Simulation summary

HF-modified H-Si(111) (originally one H on each top Si, 3.5 HF/nm² added), recoil ejection of SiH2F from the surface, SiH$_{2}$F group with 1 Si–Si back-bond and its Si at 0.64 Å below the outermost atom, launched as a whole with 4.737 eV along the outward normal, 1.15 nm² surface cell, T = 0 K, single trajectory
functional: r²SCAN molecular dynamics
vertical displacement of SiH$_{2}$F at 13.3 fs: 0.550 Å
vertical displacement of SiH$_{2}$F at 26.8 fs: 1.05 Å
vertical displacement of SiH$_{2}$F at 41.8 fs: 1.52 Å
vertical displacement of SiH$_{2}$F at 61.3 fs: 2.00 Å
vertical displacement of SiH$_{2}$F at 91.3 fs: 2.51 Å
vertical displacement of SiH$_{2}$F at 139.3 fs: 3.01 Å